DFT results

* SrRuFeO$_{6}$(11$\bar{2}$0) (P312, trigonal), t$_{film}$ = 5.0 Å: PBEsol+SOC (remark: doubtful: it includes the strain energy of another functional's geometry) surface energy γ 0.56 J/m^2
* Y$_{2}$Pt$_{4}$InGa(10$\bar{1}$0) (P$\bar{3}$m1, trigonal), t$_{film}$ = 7.7 Å: DFT (LDA) (remark: doubtful: it includes the strain energy of another functional's geometry) surface energy γ 1.91 J/m^2